Simulation summary

LiMn2(PO4)2·2H2O [P1]
functional: r2SCAN+U
calculated band gap: 0.96 eV

CeYS2 [R-3m]
functional: DFT (r2SCAN)
nearest neighbours (Y–S): 2.77 Å
nearest neighbours (Ce–S): 2.90 Å

BeSnP2 [I-42d]
functional: DFT (r2SCAN)
shear modulus: 55.2 GPa
Young's modulus: 134 GPa
Poisson ratio: 0.22
density: 3.96 g/cm³
hydrostatic bulk modulus: 79.0 GPa
universal anisotropy index: 0.33

trigonal TaNbCS₂ [P3m1, No. 156]
functional: hybrid DFT (HSE06)
calculated band gap: 0.00 eV

Y2Ni12P7 [P-6]
functional: DFT (r2SCAN)
states at the Fermi level: 0.47 per eV per atom

Ba4(CN2)N2 [Pnma]
functional: DFT (r2SCAN)
volume: 22.0 Å³/atom

type-II clathrate Si [Fd-3m]
functional: r2SCAN + spin-orbit coupling
valence spin splitting: 0.00 meV
valence spin splitting coefficient α: 0.00 eV Å
conduction split off energy: 0.019 eV
conduction spin splitting: 0.00 meV
conduction spin splitting coefficient α: 0.00 eV Å

monoclinic TiSnSe₄ [P2/m, No. 10]
functional: r2SCAN+rVV10
wavelength (dip in reflectance): 430 nm
reflectance (dip in reflectance): 26 %

tetragonal Ca₅Sn₃ [I4/mcm, No. 140]
functional: DFT (r2SCAN)
nearest neighbours (Ca–Ca): 3.12 Å
nearest neighbours (Sn–Sn): 3.12 Å
nearest neighbours (Ca–Sn): 3.18 Å

tetragonal Y₂ZrAlN [P4/mmm, No. 123]
functional: DFT (r2SCAN)
states at the Fermi level: 0.54 per eV per atom

SrAg3Ge [I4mm]
functional: DFT (r2SCAN)
volume: 22.6 Å³/atom

tetragonal MnTl₂SiPo₄ [I-42m, No. 121]
functional: r2SCAN+rVV10
calculated least direct gap: 0.44 eV
calculated band gap with spin-orbit coupling: 0.08 eV

orthorhombic ScZr₂Ru₂ [Cmcm, No. 63]
functional: DFT (r2SCAN)
mean Bader charge (Sc): 1.50 e
mean Bader charge (Zr): 1.00 e
mean Bader charge (Ru): -1.75 e

MnGeF6 [P21/c]
functional: hybrid DFT (HSE06)
calculated least direct gap: 5.17 eV

orthorhombic ScZr₆Zn [Amm2, No. 38]
functional: DFT (r2SCAN)
reflectance (450 nm): 58 %
reflectance (550 nm): 58 %
reflectance (633 nm): 59 %
reflectance (650 nm): 59 %

tetragonal YPtCuAl₂ [I4mm, No. 107]
functional: DFT (r2SCAN)
elastic constant (C11): 135 GPa
elastic constant (C12): 107 GPa
elastic constant (C13): 104 GPa
elastic constant (C33): 158 GPa
elastic constant (C44): 52.3 GPa
elastic constant (C66): 45.9 GPa